DFT results

When AgLaCoAl2 [P4/mmm] (on the lattice of MgLaCoAl2) is calculated with PBEsol+SOC, the calculated energy band gap is 0.00 eV.
We ran HSE06 hybrid DFT on ZrSnTe4 [I-4] and found that its calculated energy band gap is 0.83 eV.
When ZrVGa [I4/mmm] is calculated with r2SCAN meta-GGA, the calculated energy band gap is 0.00 eV.
When NiCu2 [I4/mmm] (at the lattice parameters of PdCu2) is calculated with HSE06 hybrid DFT, the calculated energy band gap is 0.00 eV.
We ran GGA-PBEsol on NaBaCaAgBr6 [R3] and found that its calculated energy band gap is 2.99 eV.
When Y2RhNi [P4/mmm] is calculated with GGA-PBEsol, the calculated energy band gap is 0.00 eV.
We ran HISS+SOC on BaPbSO6 [P312] and found that its calculated energy band gap is 4.18 eV.
We ran B3LYP on TiPt2O6 [P-31m] and found that its calculated energy band gap is 2.52 eV.
We ran r2SCAN meta-GGA on In2SnPb [I-4m2] (uniaxial strain ∥ [010]: -1%) and found that its calculated energy band gap is 0.00 eV.
We ran r2SCAN+D4 on Ca2BiSbO6 [R3] and found that its calculated energy band gap is 3.01 eV.
When SnSb2S2Te2 [R3m] (+2.4% uniaxial strain along [1-100]) is calculated with SOGGA, the calculated energy band gap is 0.00 eV.
We ran HSE06 hybrid DFT on CsRb4I2Cl3 [Immm] and found that its calculated energy band gap is 4.97 eV.
We ran TM on Cd3Be3Se4Te2 [P3m1] and found that its calculated energy band gap is 0.52 eV.
We ran HSE06 hybrid DFT on MgGa2PbN4 [I-42m] and found that its calculated energy band gap is 1.59 eV.
We ran rMS-RPBEl on Pd3PtSn4 [Pm] and found that its calculated energy band gap is 0.00 eV.
When SnGe3O4 [P1] (+2.25% biaxial strain in the (001) plane) is calculated with DD-r2SCANH, the calculated energy band gap is 2.80 eV.